With PBEsol on rescaled r²SCAN geometries, we obtain for a free-standing 0.22 nm thick (110) film of Mo (Im-3m) (1 atomic layer) (remark: the relaxation wasn't fully converged; functionals differ widely on its moments) a density of states at the Fermi level of 2.09 states/(eV atom).
Calculations on an O atom (bonded to 1 In, 1 Ga and 1 Zn; 2.56 Å from the defect) at an O vacancy holding one H (charge +1; as H on metal; the missing O was bonded to 1 Ga and 2 Zn; nearest metals Ga at 1.5 Å, Zn at 2.0 Å, Zn at 2.6 Å, Ga at 2.9 Å and Ga at 2.9 Å) in InGaZnO4 (amorphous, quench rate = 3 K/ps) with DFT (r2SCAN) (remark: not checked against measurements; a learned potential made the glass; includes a lasting rearrangement of the glass; without the cell's charged background, about 0.2 eV higher per unit of positive charge; with the core hole its sign may differ) yield an initial-state O 1s binding-energy shift (relative to its element's mean in the defect-free film) of -0.20 eV and an initial-state O 1s binding-energy shift (relative to the same atom without the defect) of 0.02 eV.